DFT results

DFT (LDA) run on Sc2GeTe (R3m) (remark: doubtful: it includes the strain energy of another functional's geometry) finished: formation energy from the elements = -1.04 eV per atom
rev-vdW-DF2 run on Ti3Nb3GeSi2 (P-62m), (10-10) surface, 17.7 Å film finished: vacuum work function = 4.33 eV
DFT (LDA) run on Sc4GeTe3 (Cmmm) finished: electronic density of states near the Fermi level (within about 0.4 eV) = 0.518 states/eV per atom
DFT (LDA) run on BaAgF5 (P-1), neutral F-site vacancy (VF) (site 3 of 5), calculated in a cell of 28 atoms (remark: doubtful: a label or description may not fit the structure that was computed) finished: largest local magnetic moment (spin contribution) = 0.480 μ_B
DFT (r2SCAN) run on CaAl2B2O7 (R-3c) finished: average electron effective mass = 0.54 m₀
EAM (force field) run on Ta3Ni4(1 0 0) (I4/mmm), 6.3 Å slab finished: surface energy = 2.19 J m⁻²
HISS run on ordered Cd0.2Zn0.8S0.4Te0.6(0 1 0) (Cm), 8.3 Å slab finished: ionization potential (IP) = 6.39 eV
optPBE-vdW run on SrH4N2 (I41/amd) finished: computed minimum direct band gap = 2.482 eV
BEEF-vdW run on IrSn (P-3m1), Be substituting for Ir, 1 in 18 finished: electronic density of states near the Fermi level (within about 0.4 eV) = 0.445 states/eV per atom
DFT (LDA) run on TiNiAl2(0 0 1) (Cmcm), 15.6 Å slab (remark: doubtful: it includes the strain energy of another functional's geometry) finished: surface energy = 2.46 J m⁻²
PBEsol+SOC run on La2Co3Ir (R-3m) finished: electronic density of states near the Fermi level (within about 0.4 eV) = 1.452 states/eV per atom
DFT (PBEsol) run on LaZnIn (P31m), Al atom occupying a Zn lattice site (AlZn) (next to 3 In and 6 La), 1 of 9 replaced finished: electronic density of states near the Fermi level (within about 0.4 eV) = 0.687 states/eV per atom
hybrid DFT (HSE06) run on Na3SmBr6 (R-3) (remark: doubtful) finished: computed bandgap energy = 2.65 eV
DFT (PBEsol) run on ZrCo2As2(1 0 0) (P4/nmm), 4.0 Å slab finished: ⟨dNN⟩ = 2.334 Å, slab thickness d between the centres of the outermost atoms = 3.246 Å, minimum interatomic distance = 2.301 Å
hybrid DFT (HSE06) run on LaIrSiP (P4/nmm), Co atom occupying an Ir lattice site (CoIr), 1 of 8 replaced finished: substitution energy = 1.71 eV
hybrid DFT (HSE06) run on ZrNiCuSi2(1 0 0) (I-4m2), 5.6 Å slab finished: vacuum work function = 4.56 eV